Q: What does PET-OMat-S (machine-learned potential) give for rhombohedral Al5PAs4 (R3m)?
A: The V/N is 23.0 Å3/atom.

Q: What does PET-OMat-S (machine-learned potential) give for tetragonal Pb2GaSbO6 (P4/mmm)?
A: The V/N is 13.0 Å3/atom.